Simulation summary

| compound | space group | system | functional | remark | result |
|---|---|---|---|---|---|
| amorphous In2O3 | - | O atom (bonded to 3 In; 3.34 Å from the defect) at an O vacancy (charge +2; the missing O was bonded to 4 In; nearest metals In at 2.1 Å, In at 2.3 Å, In at 2.6 Å, In at 2.7 Å and In at 3.3 Å) | r2SCAN meta-GGA | such values missed their lab check; a learned potential made the glass | oxygen-17 quadrupolar coupling C_Q 4.09 MHz; EFG asymmetry parameter η 0.46 |
| amorphous Ga2O3 | - | O vacancy holding one H (charge 0; as H on metal; the missing O was bonded to 4 Ga; nearest metals Ga at 1.7 Å, Ga at 2.2 Å, Ga at 2.2 Å, Ga at 2.3 Å and Ga at 3.4 Å) | LAK on r²SCAN geometries | not checked against measurements; a learned potential made the glass; this form is never the stable one in HSE06 | standard deviation of the complete electron paramagnetic resonance line shape from hyperfine coupling to indium, gallium and hydrogen nuclei 207.8 mT; square root of the second central moment of the full EPR spectrum due to In, Ga and H hyperfine interactions without the nucleus contributing most 8.9 mT; spin PR (fraction of the ~180-atom supercell) 0.020 |
| V_O with added H near the a-ZrO2/a-SiO2 interface | - | distance from interface 1 into the amorphous ZrO2: 0.3 Å | HISS | one site in one model; not checked against measurements | dissociation energy for release of a free H atom, defect charge q = +1 in both initial and final states 4.15 eV; dissociation energy for release of a free H atom, defect charge q = 0 in both initial and final states 2.05 eV |
| one He atom on defective freestanding ML 1H-MoTe2 (single Te vacancy in the top plane) | - | - | transition-state theory on HSE06-D3(BJ) on r²SCAN+rVV10 geometries | not checked against measurements; rough, by a factor of ten or more; no tunnelling | per-pore rate of crossing the membrane barrier as log₁₀(r/s⁻¹), from the free gas at 25 °C and 1 bar -54.7; per-pore rate of crossing the membrane barrier as log₁₀(r/s⁻¹), from the free gas at 400 °C and 1 bar -20.5 |
| reaction SiH2Cl2* → SiHCl2* + H* on Si-terminated NbSi2(10-12) precovered with 7.8 CH3 per nm² | - | periodic surface cell of 1.53 square nanometres | harmonic transition-state theory on rev-vdW-DF2 | this method missed its lab check on clean surfaces' barriers; the surface itself rearranges; it may split as it lands; the layer rearranges into a higher form than its reference, and a lower one may exist; may include a further rebuilding of the surface; the barrier may be far too high, as the top wasn't joined to the reactant; no saddle, as the path falls straight to the products | log₁₀ of the forward rate constant kf (s⁻¹) at 200 °C 3.8; log₁₀ of the forward rate constant kf (s⁻¹) at 300 °C 5.0; log₁₀ of the forward rate constant kf (s⁻¹) at 400 °C 5.8 |
| Zn on Al's site near the interface of amorphous Al2O3 on amorphous In3GaZn2O8 | - | 0.3 Å into the amorphous In3GaZn2O8 from interface 1, at a site bonded to 5 O, Fermi level at the VBM of amorphous In3GaZn2O8, against hcp Zn and fcc Al | HISS | one site in one model; a hybrid's energy for a metal is a doubtful reference; not checked against measurements | formation energy (q = 0) 5.87 eV; formation energy (q = -1) 7.43 eV |
| indium gallium oxide (amorphous, 1 In per 2 Ga) | - | O atom (bonded to 1 In and 2 Ga at 1.86 to 2.21 Å), undefected host, quenched structure no. 7 | LAK on r²SCAN geometries | such values missed their lab check; a learned potential made the glass | oxygen-17 quadrupolar coupling C_Q 3.77 MHz |
| indium gallium oxide (amorphous, 3 In per 1 Ga) | - | In atom (bonded to 6 O at 2.01 to 2.38 Å), undefected host, quenched structure no. 5 | r²SCAN with semicore states | such values missed their lab check, which had only other elements; a learned potential made the glass | C_Q(¹¹⁵In) -336 MHz |
| beta-Si3N4 | P63/m | Pb on Si's site, charge -1, spin 1/2, about Cs symmetry, nucleus: Si with 4 N at 1.66 to 1.76 Å, 3.22 Å from the atom with the most spin, mean of 2 alike | HSE06 hybrid DFT | this charge is never the stable one; the isotropic part lacks core polarization | eigenvalue of A(²⁹Si) closest to zero 2.10 MHz; ²⁹Si hyperfine parameter A2 (principal values ordered by magnitude) 5.32 MHz; ²⁹Si HF tensor principal value Aii (largest in magnitude) 5.87 MHz |
| bare (100) face of TiN | - | Cl atom (bonded to Ti of the surface; one of 2 alike) of reacted SOCl2 (split into OS (on Ti) and 2 × Cl (on Ti)), areal coverage of 0.86 per square nanometer | r²SCAN+rVV10 | other products may be lower | d(Cl–Ti_surf) 2.29 Å; vertical position with respect to the top non-H surface atom prior to adsorption 2.4 Å |
| hydroxylated α-cristobalite SiO2(101) with 4.9 single silanols per nm² | - | reaction O-H* + O-ZrCl3* → (O)2ZrCl2* + HCl (later ligand exchange; following O-H* + ZrCl4 → O-ZrCl3* + HCl; the grafted Zr is bonded to one O and one OH of the surface), 1.63 nm² simulation cell | rev-vdW-DF2//r²SCAN+rVV10 | r2SCAN+rVV10 missed its lab check on barriers | reaction barrier 0.62 eV; Ea,rev (from adsorbed products) 0.13 eV; energetic span of the reaction path, desorption included (largest rise from any state to a later one) 0.65 eV |
| the product complex of the gas-phase protolysis Cu(iPr-amd) + CH3CH(CH3)OH → Cu(CH3CH(CH3)O) + HiPr-amd | - | singlet; HiPr-amd: N,N'-diisopropylacetamidine, iPr-amd: N,N'-diisopropylacetamidinate | ωB97X-D3(BJ) | - | distance between the Cu and N atoms whose bond is broken in the reaction 1.91 Å; Mayer bond order (MBO) of the Cu–N bond cleaved during the reaction 0.60; distance between the H and O atoms whose bond is broken in the reaction 5.55 Å; Mayer bond order (MBO) of the H–O bond cleaved during the reaction 0.00; d(Cu–O) for the bond formed by the reaction 1.81 Å; Mayer bond order for the copper–oxygen bond established in the course of the reaction 0.84 |
| zinc-blende ZnSe | F-43m | Cl on Se's site next to In on Zn's site, charge 0, atom: In with 3 Se at 2.72 to 3.08 Å, 1 Zn at 2.74 Å and 1 Cl at 2.94 Å, part of the defect | r²SCAN ΔSCF | such values missed their lab check, which had only other elements | In 3d BE shift referenced to the indium-on-zinc defect with charge +1 -1.25 eV; initial-state In 3d binding-energy shift with respect to the In_Zn defect with charge +1 -1.27 eV; final-state component of the In 3d CLS (vs. In_Zn with q = +1) 0.02 eV |
| initially bare Nb(110), after adsorbing 3.3 F per nm² | - | 0.92 nm² cell | r²SCAN+rVV10 | from a provisional projection | initial mean ICOHP of intact Nb–Nb backbonds, surface Nb later bonded to 1 added F -2.13 eV; mean ICOHP of the intact Nb–Nb back bonds after modification, for surface Nb bonded to 1 added F -2.01 eV |
| InGaZnO4 | P2/m | Hf on In's site next to interstitial O, with its cations ordered, on the In site with 6 O neighbours at a mean 2.19 Å, net spin 1 μB at charge +2 and 0 μB at charge +1 | HSE06 + one-dimensional multiphonon theory | such values missed their lab check badly, and real capture can be far faster | direct multiphonon hole capture cross-section at 300 K, charge state +1 8.1e-21 cm²; direct multiphonon hole capture cross-section at 150 K, charge state +1 9.3e-23 cm²; direct multiphonon hole capture cross-section at 450 K, charge state +1 6.5e-20 cm²; hole trapping coefficient at 300 K via direct multiphonon emission, trap charge state +1 prior to capture 6.6e-14 cm³/s; Ea(σp) near 300 K, q = +1 before capture 0.15 eV |
| the reaction NH* → H* + N* on Al/Ni-terminated NiAl(110) precovered with 7.5 Al(CH3) per nm² | - | 0.94 nm² cell | optB88-vdW//rev-vdW-DF2 | not checked against measurements; an adsorbed state may be short-lived | ΔE of reaction with adsorbates at infinite separation 0.80 eV |
| a 5-atom Mn cluster on bare RuAl(110) | - | unreacted with the surface | GGA-PBEsol | the same calculation in r2SCAN+rVV10 missed its lab check | energy of the heaped or upright form relative to the flat-lying form 1.88 eV |
| RuO2 (110) surface, no adsorbates | - | etch step NF3(g) → F (on 1 Ru) + NF2 (on 1 Ru) (NF3 breaking its N-F bond), in-plane supercell area: 1.18 nm2 | transition-state theory on r²SCAN+rVV10 | not checked against measurements; r2SCAN+rVV10's magnetism here may be an artefact | log10 of the gas-surface reaction rate per open site in s⁻¹ at 1 Torr and 600 °C, gas phase as the initial state 4.3; base-10 logarithm of the forward rate constant in s⁻¹ at 25 °C, with the adsorbed state as the initial state 9.3; base-10 logarithm of the forward rate constant in s⁻¹ at 250 °C, with the adsorbed state as the initial state 10.7; base-10 logarithm of the forward rate constant in s⁻¹ at 600 °C, with the adsorbed state as the initial state 11.5 |
| gas-phase dissociative ionization e⁻ + Cu(nacnac)(N2) → Cu(N2) + nacnac⁺ (rearranged) + 2 e⁻ | - | nacnac: N,N'-dimethyl-2,4-pentanediiminato | ωB97M-V//ωB97X-D3(BJ) | not checked against measurements; a ligand is only loosely held, with no true bond | thermochemical onset at 0 K 8.35 eV |
| interstitial H in amorphous In-Ga-Zn-O with an In:Ga:Zn atomic ratio of 2:1:3 | - | number of atoms: 162, sample index: 3, Fermi level: CBM, reference: ½H2 | HISS | a learned potential made the glass; not checked against measurements | ΔEf of the most stable configuration among the sites, q = +1 -0.88 eV |
| Si–Si bond oxidation in SiH2(OH)-SiH3 (Si cluster model) by aqueous ClO⁻ | - | pathway other than the lowest located, oxidation via two or more elementary steps, 3 additional waters treated explicitly, 1 molar etchant | r²SCAN-D4/SMD//B3LYP-D4 | this method missed its lab check; only the oxidant's O transfer was searched, and its Cl transfer may be much faster | overall free-energy barrier ΔG‡ (25 °C, largest climb from the reactants or any earlier minimum) 32.1 kJ mol⁻¹ |
| N vacancy with added O near the interface of Si3N4 on the polar faces of Al0.25Ga0.75N | - | amorphous Si3N4 on Al0.25Ga0.75N(000-1) (N face), interface no. 2, 1.4 Å from the interface into the Si3N4 | r2SCAN meta-GGA | one site in one model; the same calculation in HSE06 missed its lab check | +1/-1 CTL relative to the Al0.25Ga0.75N VBM 2.58 eV |
| cubic BP | F-43m, cubic | P substituting for B at the core of the P-core 30° Shockley partial, Burgers vector 1/6⟨112⟩, line along ⟨110⟩, glide plane (111), core structure: glide set, with its core atoms paired along the line, one defect per 12.8 Å of line | HSE06 on r²SCAN geometries | the same calculation in r2SCAN missed its lab check in Si | binding energy to the dislocation (positive = attractive) at a Fermi level 0.16 eV above the VBM -0.06 eV; binding energy to the dislocation (positive = attractive) at a Fermi level 1.68 eV above the VBM 1.89 eV |
| bare Ni(111) substrate | - | ordered monolayer of the phosphonic acid C12H24F3O3P (R-PO(OH)2 → RPO3H* + ½ H2, R = 12,12,12-trifluorododecyl) | r²SCAN+rVV10 on rev-vdW-DF2 geometries | not checked against measurements; a small difference, which magnifies errors | reaction energy per additional molecule as coverage goes from 3.21 to 3.85 nm⁻² (negative if favourable) -2.7 eV; reaction energy per additional molecule as coverage goes from 3.85 to 4.81 nm⁻² (negative if favourable) -2.5 eV |